Simulation summary

[DFT-LDA] MgZnO2 (space group P-1): E − E(C2/m ordering) = 0.724 meV atom⁻¹